According to r²SCAN, Hg3Pt2Sr in P6/mmm, no. 191 (remark: without LO-TO splitting) has a top zone-centre optical mode of 167 1/cm. According to GGA-PBEsol, ThSiSe in I4/mmm (+1.5% shear strain between [110] and [001]) (remark: without LO-TO splitting) has a top zone-centre optical mode of 306 1/cm. According to r²SCAN, Fe3Ga in Immm, no. 71 (+2% [010] uniaxial strain) (remark: without LO-TO splitting) has a top zone-centre optical mode of 292 1/cm. According to PET-OMat-S (machine-learned potential), MnP-type PdSi in Pnma (-3.6% biaxial strain in the (100) plane) (remark: without LO-TO splitting) has a top zone-centre optical mode of 386 1/cm. At the PET-OMat-S (machine-learned potential) level, La2NiSn3 in Pmm2, no. 25 (remark: without LO-TO splitting) shows a top zone-centre optical mode of 250 1/cm. According to GGA-PBEsol, Cd2S3SeZn2 in Cmm2, no. 35 (under uniaxial strain of +3.6% in the [010] direction, other dimensions fixed) (remark: without LO-TO splitting) has a top zone-centre optical mode of 279 1/cm. At the HSE level, KNa2Au3SbP in R3m (remark: without LO-TO splitting) shows a top zone-centre optical mode of 333 1/cm. According to GGA-PBEsol, AgAuCu in P3m1, no. 156 (remark: without LO-TO splitting) has a top zone-centre optical mode of 176 1/cm.